Calculated properties

Crystal	Space group	System	Functional	Calculated band gap [eV]
ZnSbAs	#156	-4.5% biaxial strain in the (0001) plane	DFT-r2SCAN	0.00